{"formula": "transition state of the gas-phase reaction Si(CH3)3(N(CH3)2) + B(OH)(OSiH3)2 → Si(CH3)3(OB(OSiH3)2) + HN(CH3)2", "case": "singlet path; second reactant: a molecular model of boron's hydroxyl; surface modeled: silica", "xc": "ωB97X-D3(BJ)", "length of the developing hydrogen–nitrogen bond [Å]": 1.06, "Mayer bond order of the developing hydrogen–nitrogen bond": 0.85}
{"formula": "the gas-phase reaction HfCpCl3 + cyclo[NHSiH2NHSiH2] → Hf(cyclo[NSiH2NHSiH2])CpCl2 + HCl", "case": "second reactant: a molecular model of a silazane ring of two Si; surface modeled: silicon nitride", "xc": "ωB97X-D3(BJ)", "remark": "a structure keeps a stray imaginary mode", "second reactant's reacting H–N bond length [Å]": 1.00, "H–N Mayer bond order in the second reactant (reacting bond)": 0.96}
{"formula": "gas-phase reaction MoO2Br2 + cyclo[NHSiH2NHSiH2] → MoO(cyclo[NSiH2NHSiH2])(OH)Br2", "case": "second reactant: a molecular model of a silazane ring of two Si; surface modeled: silicon nitride", "xc": "ωB97X-D3(BJ)", "hydrogen–nitrogen distance across the broken bond in the product [Å]": 4.10, "Mayer bond order (MBO) of the cleaved H–N bond in the product": 0.00, "length of the newly formed Mo–N bond in the product [Å]": 1.87, "BO_Mayer(Mo–N) of the new bond in the product": 1.16, "length of the newly formed H–O bond in the product [Å]": 0.97, "BO_Mayer(H–O) of the new bond in the product": 0.93}
{"formula": "reactant complex of the gas-phase reaction Ru(chd)(CO)2 + Si(NH2)(OSiH3)3 → RuH(NHSi(OSiH3)3)(chd)(CO)2", "case": "singlet; second reactant: a molecular model of an amino group on oxide; surface modeled: silicon oxynitride; chd: 1,3-cyclohexadiene", "xc": "ωB97X-D3(BJ)", "H-N bond length (bond that breaks during the reaction) [Å]": 1.01, "bond order (Mayer) of the H–N bond broken on going from reactants to products": 0.93, "Ru–H distance (bond formed in the reaction) [Å]": 5.06, "Mayer bond order of the Ru–H bond formed in the reaction": 0.00, "Ru–N distance (bond formed in the reaction) [Å]": 4.57, "Mayer bond order of the Ru–N bond formed in the reaction": 0.02}
{"formula": "saddle point of the gas-phase C₆H₅NH₂ + Si(OH)(OSiH₃)₃ → H₂O + Si(OSiH₃)₃(NHC₆H₅) reaction", "case": "singlet path; second reactant: a molecular model of a lone silanol; surface modeled: silica", "xc": "ωB97X-D3(BJ)", "interatomic distance R(H-N) of the cleaving bond [Å]": 1.27, "Mayer bond order of the breaking H–N bond": 0.43, "interatomic distance R(Si-O) of the cleaving bond [Å]": 2.00, "Mayer bond order of the breaking Si–O bond": 0.69, "length of the developing hydrogen–oxygen bond [Å]": 1.23, "Mayer bond order of the developing hydrogen–oxygen bond": 0.48}
{"formula": "intermediate of the gas-phase reaction HN(CH3)2 + Si(OCH3)(OSiH3)3 → CH3OH + Si(OSiH3)3(N(CH3)2)", "case": "singlet, whose only reacting bonds are the old H-N and the new Si-N; second reactant: a molecular model of a methoxy group; surface modeled: silica", "xc": "ωB97X-D3(BJ)", "H-N bond length (bond that breaks during the reaction) [Å]": 1.08, "bond order (Mayer) of the H–N bond broken on going from reactants to products": 0.77, "Si-O bond length (bond that breaks during the reaction) [Å]": 2.68, "bond order (Mayer) of the Si–O bond broken on going from reactants to products": 0.06, "H–O distance (bond formed in the reaction) [Å]": 1.56, "Mayer bond order of the H–O bond formed in the reaction": 0.21}
{"formula": "transition state of the gas-phase reaction Zr(N(CH3)2)4 + SiH3NHSiH3 → Zr(N(SiH3)2)(N(CH3)2)3 + HN(CH3)2", "case": "singlet path; second reactant: a molecular model of an imide bridge; surface modeled: silicon nitride", "xc": "ωB97X-D3(BJ)", "length of the developing hydrogen–nitrogen bond [Å]": 1.42, "Mayer bond order of the developing hydrogen–nitrogen bond": 0.32}
{"formula": "reactant complex of the gas-phase reaction Ru(cyclo[CHCHCHCHN])(EtCp) + Si(OH)4 → Ru(OSi(OH)3)(EtCp) + cyclo[CHCHCHCHNH]", "case": "singlet; second reactant: a molecular model of a silanol, in a model with no Si-H; surface modeled: silica", "xc": "ωB97X-D3(BJ)", "H–N distance (bond formed in the reaction) [Å]": 1.75, "Mayer bond order of the H–N bond formed in the reaction": 0.07}
{"formula": "transition state for the gas-phase silylation reaction SiH₃N(CH₃)₂ + SiH₂Cl₂ → SiH₃SiHCl₂ + HN(CH₃)₂", "case": "singlet path", "xc": "ωB97X-D3(BJ)", "length of the developing hydrogen–nitrogen bond [Å]": 1.06, "Mayer bond order of the developing hydrogen–nitrogen bond": 0.77}
{"formula": "pre-reaction complex of the gas-phase addition MoOCl₃ + NH₃ → Mo(NH₂)(OH)Cl₃", "case": "doublet", "xc": "ωB97X-D3(BJ)", "H-N bond length (bond that breaks during the reaction) [Å]": 1.02, "bond order (Mayer) of the H–N bond broken on going from reactants to products": 0.96, "Mo–N distance (bond formed in the reaction) [Å]": 2.24, "Mayer bond order of the Mo–N bond formed in the reaction": 0.47, "H–O distance (bond formed in the reaction) [Å]": 3.11, "Mayer bond order of the H–O bond formed in the reaction": 0.00}
{"formula": "reactant complex of the gas-phase reaction Ru(cymene) + Si(NH2)4 → RuH(NHSi(NH2)3)(cymene)", "case": "triplet; second reactant: a molecular model of an amino group; surface modeled: silicon nitride; cymene: p-cymene", "xc": "ωB97X-D3(BJ)", "H-N bond length (bond that breaks during the reaction) [Å]": 1.01, "bond order (Mayer) of the H–N bond broken on going from reactants to products": 0.93, "Ru–H distance (bond formed in the reaction) [Å]": 2.70, "Mayer bond order of the Ru–H bond formed in the reaction": 0.00, "Ru–N distance (bond formed in the reaction) [Å]": 2.24, "Mayer bond order of the Ru–N bond formed in the reaction": 0.36}
{"formula": "product complex of the gas-phase reaction Hf(N(CH3)2)3Cp + Si(OH)(NH2)3 → Hf(OSi(NH2)3)(N(CH3)2)2Cp + HN(CH3)2", "case": "singlet; second reactant: a molecular model of a silanol on nitride; surface modeled: silicon nitride", "xc": "ωB97X-D3(BJ)", "H–N distance (bond formed in the reaction) [Å]": 1.02, "Mayer bond order of the H–N bond formed in the reaction": 0.92}